- (100)-oriented ZrRuAl surface (space group Cmcm, No. 63), film thickness 6.1 Å: HSE06 (remark: doubtful: it includes the strain energy of another functional's geometry) surface energy 2.2 J/m²
- (10-10)-oriented PtAg surface (space group P-3m1, No. 164), film thickness 9.6 Å: PET-OMAD-S (machine-learned potential) (remark: doubtful: the cells may differ in a second way, such as a distortion that only some of them made, so their differences needn't come from the stated change) surface energy 1.2 J/m²
- (100)-oriented Sr2IrO3 surface (space group Immm, No. 71), film thickness 5.5 Å: BEEF-vdW (remark: doubtful: it includes the strain energy of another functional's geometry) surface energy 1.3 J/m²
- (010)-oriented Ba2GeO2Te2 surface (space group P21/m, No. 11), film thickness 12.8 Å: PBEsol surface energy 0.3 J/m²
- CeY3S6 (space group P21/m), (010) surface, 3.9 Å film: PBEsol surface energy 0.6 J/m²
- (10-10)-oriented Mg3Y3Au2Cu surface (space group P-62m, No. 189), film thickness 19.6 Å: r2SCAN surface energy 1.3 J/m²
- (11-20)-oriented InGaF6 surface (space group R-3, No. 148), film thickness 10.3 Å: GAM (remark: doubtful: it includes the strain energy of another functional's geometry) surface energy 0.7 J/m²
- CrTaC2 (space group P4/mmm), (110) surface, 10.8 Å film: HSE06 (remark: doubtful: it includes the strain energy of another functional's geometry) surface energy 2.0 J/m²